DFT results

DFT-r2SCAN predicts that Cu₂BaO₂ in I4₁/amd (+6.75% shear deformation between [001] and [100]) has a mean nearest-neighbour distance of 1.986 Å, a d_min(O–first shell) of 1.819 Å and a d_max from O to its first coordination shell of 1.834 Å. DFT-HSE06 gives HgCd₂Mg₂SeTe₄ in Cm ((010)-plane biaxial strain: -3%, cell clamped out of plane) a mean nearest-neighbour distance of 2.675 Å, a d_min(Mg–first shell) of 2.520 Å and a d_max from Mg to its first coordination shell of 2.742 Å. r2SCAN+D3(BJ) predicts that Mo₂Ti₂S₅Se₃ in P3m1 (+2.25% shear deformation between [11-20] and [1-100]) has a mean nearest-neighbour distance of 2.436 Å, a d_min(S–first shell) of 2.385 Å and a d_max from S to its first coordination shell of 2.442 Å. DFT-r2SCAN gives ZnAgCu₂ in P4/mmm (in the unit cell of Pd₂AgZn) a mean nearest-neighbour distance of 2.652 Å and a Cu-site bond length averaged over the 13 nearest neighbours of 2.812 Å. DFT-r2SCAN gives SnMgCuAgTe₄ in I-4 (+2% [001] uniaxial strain, lateral dimensions fixed) a mean nearest-neighbour distance of 2.679 Å, a d_min(Te–first shell) of 2.595 Å and a d_max from Te to its first coordination shell of 2.840 Å. DFT-r2SCAN gives AlRu₂Si₂ in P-3m1 (in the unit cell of Co₂AlSi₂) a mean nearest-neighbour distance of 2.245 Å and a Ru-site bond length averaged over the 11 nearest neighbours of 2.460 Å. DFT-r2SCAN predicts that K₂RbCsBr₄ in P2/m (in the unit cell of CsRbK₂Cl₄) has a mean nearest-neighbour distance of 3.211 Å and a Br-site bond length averaged over the 6 nearest neighbours of 3.281 Å. DFT-r2SCAN gives B19 PtTi (+4.5% [001] uniaxial strain, lateral dimensions fixed) a mean nearest-neighbour distance of 2.743 Å, a d_min(Ti–first shell) of 2.743 Å and a d_max from Ti to its first coordination shell of 3.080 Å. DFT-r2SCAN gives KMgCuS2 in P2/c (+3% shear strain between [001] and [010]) a mean nearest-neighbour distance of 2.425 Å, a d_min(Cu–first shell) of 2.133 Å and a d_max from Cu to its first coordination shell of 2.135 Å. r2SCAN+D3(BJ) predicts that skippenite (Bi2Se2Te) in R-3m (+1.5% biaxial strain in the (0001) plane, other dimensions held) has a mean nearest-neighbour distance of 2.959 Å, a d_min(Bi–first shell) of 2.885 Å and a d_max from Bi to its first coordination shell of 3.252 Å. DFT-HSE06 gives ScInPbCl6 in P312 (on the lattice of ScInPbBr6) a mean nearest-neighbour distance of 2.687 Å and an average distance from the Cl site to its first coordination shell of 2.530 Å. DFT-r2SCAN predicts that Rb₂SeI₄ in I4/mmm (in the unit cell of K₂SeI₄) has a mean nearest-neighbour distance of 3.070 Å and a Rb-site bond length averaged over the 8 nearest neighbours of 3.687 Å. DFT-r2SCAN gives GaGe₃C₃N in Pm (in the unit cell of GaSi₃C₃N) a mean nearest-neighbour distance of 1.885 Å and a Ge-site bond length averaged over the 4 nearest neighbours of 1.886 Å. DFT-PBEsol predicts that TiSiP₂ in Pm (in the unit cell of ZrSiP₂) has a mean nearest-neighbour distance of 2.383 Å and a Ti-site bond length averaged over the 9 nearest neighbours of 2.725 Å. DFT-r2SCAN predicts that Si₂GeSn in Cm (-1.5% [010] uniaxial strain, lateral dimensions fixed) has a mean nearest-neighbour distance of 2.433 Å, a d_min(Si–first shell) of 2.359 Å and a d_max from Si to its first coordination shell of 2.569 Å. DFT-r2SCAN predicts that AgLaSr₂F₈ in I4/mmm (in the unit cell of Ca₂LaAgF₈) has a mean nearest-neighbour distance of 2.397 Å and a Sr-site bond length averaged over the 8 nearest neighbours of 2.422 Å.